With r²SCAN with HSE06 band edges, we obtain for a Mn-on-Sc substitution (MnSc) in zircon-type ScPO4 (in the growth regime where the defect forms most readily) a formation energy with Fermi level in mid gap of 0.11 eV. With r²SCAN with HSE06 band edges, we obtain for a Ho-on-Mg substitution (HoMg) in Mg3TeO6 [R3] (lattice site 3a (0 0 0.49), growth environment most favourable for its incorporation) (remark: further charges may be stable) a formation energy with Fermi level in mid gap of 0.31 eV. With r²SCAN with HSE06 band edges, we obtain for Ni on Li's site in K2LiGaF6 [Fm-3m] (in the growth that favours it most) (remark: further charges may be stable) a formation energy with Fermi level in mid gap of -0.35 eV. Calculations on Ba on the Sb site (BaSb) in BaSbO(BO3) [Pnma] (in the growth regime where the defect forms most readily) with r²SCAN with HSE06 band edges yield a formation energy with Fermi level in mid gap of 1.42 eV. With r²SCAN with HSE06 band edges, we obtain for a Cl-on-O substitution (ClO) in BaSr2O3 [Immm] (Wyckoff 4j, (x, y, z) = (0.5, 0, 0.18), defect E_f minimized over growth conditions) (remark: further charges may be stable) a formation energy with Fermi level in mid gap of 0.09 eV. Calculations on a Gd-on-Cd substitution (GdCd) in wurtzite CdSe [P63mc] (in the growth regime where the defect forms most readily) with r²SCAN+rVV10 with HSE06 band edges (remark: further charges may be stable) yield a formation energy with Fermi level in mid gap of 0.44 eV. Calculations on a Mn-on-In substitution (MnIn) in SrIn2Se4 [Fddd] (32h position, fractional coordinates 0.09, 0.0, 0.95, optimal growth conditions for forming this defect) with r²SCAN+rVV10 with HSE06 band edges yield a formation energy with Fermi level in mid gap of 0.44 eV. Calculations on a Fe-on-Mg substitution (FeMg) in clinopyroxene MgGeO3 (4e site, x = 0, y = 0.09, z = 0.25, in the growth limit that most favours the defect) with r²SCAN with HSE06 band edges yield a formation energy with Fermi level in mid gap of -0.29 eV. With r²SCAN+rVV10 with HSE06 band edges, we obtain for a F-on-Se substitution (FSe) in Ge4TeSe3 [R3m] (in the growth regime where the defect forms most readily) (remark: further charges may be stable) a formation energy with Fermi level in mid gap of 1.66 eV. With r²SCAN with HSE06 band edges, we obtain for Nb on the Mo site (NbMo) in Nb2MoO8 [P1] (in the growth regime where the defect forms most readily) a formation energy with Fermi level in mid gap of 1.00 eV. Calculations on a Nb-on-W substitution (NbW) in WO3 [Pbcn] (in the growth regime where the defect forms most readily) with r²SCAN with HSE06 band edges yield a formation energy with Fermi level in mid gap of 1.23 eV. Calculations on Mg on In's site in InGa3N4 [P3m1] (in equilibrium with the phases into which the crystal would decompose) with r²SCAN with HSE06 band edges (remark: further charges may be stable) yield a formation energy with Fermi level in mid gap of 0.50 eV. With r²SCAN+rVV10 with HSE06 band edges, we obtain for Mn on Sn's site in Cu2CdSnTeSe3 [Cm] (in the growth that favours it most) (remark: further charges may be stable) a formation energy with Fermi level in mid gap of 1.03 eV. Calculations on a Sc-on-Hf substitution (ScHf) in rutile HfO2 (in the growth regime where the defect forms most readily) with r²SCAN with HSE06 band edges yield a formation energy with Fermi level in mid gap of -0.40 eV. With r²SCAN with HSE06 band edges, we obtain for interstitial O in pyrochlore La2Hf2O7 [Fd-3m] (in the growth that favours it most) (remark: further charges may be stable) a formation energy with Fermi level in mid gap of -0.78 eV. Calculations on interstitial O in Ba3Sc4O9 [R-3m] (in the growth that favours it most) with r²SCAN with HSE06 band edges (remark: further charges may be stable) yield a formation energy with Fermi level in mid gap of 0.52 eV. Calculations on Al on Ge's site in GeSi3O8 [P3221] (in the growth that favours it most) with r²SCAN with HSE06 band edges (remark: further charges may be stable) yield a formation energy with Fermi level in mid gap of 0.56 eV. Calculations on a F-on-O substitution (FO) in BaWO4-II (4e site, x = 0.14, y = 0.75, z = 0.71, in the growth limit that most favours the defect) with r²SCAN with HSE06 band edges (remark: further charges may be stable) yield a formation energy with Fermi level in mid gap of -0.41 eV. Calculations on a Cr-on-Mn substitution (CrMn) in AgMnO4 [P21/c] (assuming phase equilibrium with the bulk decomposition products) with r²SCAN with HSE06 band edges yield a formation energy with Fermi level in mid gap of 0.36 eV. With r²SCAN with HSE06 band edges, we obtain for a Nb-on-Ti substitution (NbTi) in PbTiO3 [C2/c] (4e site, x = 0, y = 0.7, z = 0.25, in the growth limit that most favours the defect) a formation energy with Fermi level in mid gap of -0.09 eV. With r²SCAN with HSE06 band edges, we obtain for N on O's site in KMgP3O9 [P-6c2] (site 6k at 0.43 0.28 0.25, in the growth that favours it most) (remark: further charges may be stable) a formation energy with Fermi level in mid gap of 1.06 eV. With r²SCAN with HSE06 band edges, we obtain for a La-on-Ba substitution (LaBa) in Ruddlesden–Popper Ba3Sn2O7 (4e site, x = 0, y = 0, z = 0.19, in the growth limit that most favours the defect) (remark: further charges may be stable) a formation energy with Fermi level in mid gap of -0.82 eV. Calculations on the Y self-interstitial (Y_i) in yttrium aluminium monoclinic (Y4Al2O9) (in the growth regime where the defect forms most readily) with r²SCAN with HSE06 band edges yield a formation energy with Fermi level in mid gap of -0.71 eV. Calculations on an O-on-F substitution (OF) in C22H8F8 [P-1] (Wyckoff position 2i (0.24, 0.8, 0.23), at the chemical potential limit that most favours the defect) with r²SCAN+rVV10 with HSE06 band edges yield a formation energy with Fermi level in mid gap of 0.60 eV. With r²SCAN with HSE06 band edges, we obtain for La on Ba's site in scheelite-type BaMoO4 [I41/a] (in the growth that favours it most) (remark: further charges may be stable) a formation energy with Fermi level in mid gap of -1.09 eV. With r²SCAN with HSE06 band edges, we obtain for a P-on-N substitution (PN) in Ca4PdN2 [Cmcm] (in the growth regime where the defect forms most readily) a formation energy with Fermi level in mid gap of 1.12 eV. Calculations on Mg on In's site in Ba2InSbO6 [Fm-3m] (in the growth that favours it most) with r²SCAN with HSE06 band edges yield a formation energy with Fermi level in mid gap of 0.50 eV. With r²SCAN with HSE06 band edges, we obtain for Te on Ge's site in BaGeTeO6 [P-6c2] (in the growth that favours it most) (remark: further charges may be stable) a formation energy with Fermi level in mid gap of 0.60 eV. Calculations on Al on Ge's site in CaGeO3 [I41/a] (site 8d at 0 0 0.5, in the growth that favours it most) with r²SCAN with HSE06 band edges (remark: further charges may be stable) yield a formation energy with Fermi level in mid gap of 0.52 eV. Calculations on Nb on Mo's site in MoO3 [P63/m] (in equilibrium with the phases into which the crystal would decompose) with r²SCAN with HSE06 band edges yield a formation energy with Fermi level in mid gap of 1.33 eV. Calculations on a Cl-on-O substitution (ClO) in Sr2TiO(PO4)2 [Cc] (lattice site 4a (0.0 0.21 0.0), growth environment most favourable for its incorporation) with r²SCAN with HSE06 band edges (remark: further charges may be stable) yield a formation energy with Fermi level in mid gap of 0.48 eV. Calculations on O vacancy in Ba3ZnNb2O9 [P-3m1] (site 6i at 0.17 0.83 0.68, in the growth that favours it most) with r²SCAN with HSE06 band edges (remark: further charges may be stable) yield a formation energy with Fermi level in mid gap of -1.04 eV.